First-principles data

Compound  Symmetry  Functional  Density of states N(E) averaged over approximately E_F ± 0.4 eV [states/eV per atom]
Sc2HfIr9 intermetallic  P4/mmm  HISS  0.604